(101)-oriented alpha-cristobalite SiO2 with 4.9 surface NH2 sites per nm², band of the Si-N stretch of NH2 bonded to Si (mixed with the motion of the slab's own bonds; 3 modes per cell) at the reacting site before the step N-H* + Hf(NEtMe)4 → N-Hf(NEtMe)3* + HNEtMe, slab model with a cell area of 1.6 nm²; r²SCAN+rVV10 (remark: one of several forms of this termination); mean bond length ⟨r⟩ of the stretching bonds 1.707 Å; longitudinal interatomic force constant (Cartesian IFC) of the bond 22.6 eV/Å²; weight of the assigned motion in the band 69 %